Calculated properties

We ran r2SCAN+rVV10 on the (123) facet of Cd₃Mg₃Cs₄Te₈ in I222 and found that its surface energy is 0.33 J/m2.
We ran r2SCAN on the (100) facet of Rh₅Ge₃ in Pbam and found that its surface energy is 1.58 J/m2.